Simulation summary

Within r2SCAN+U, CaCo3O12Rh4 (space group No. 204) is found to have a magnetic moment per atom of 0.00 μ_B/atom.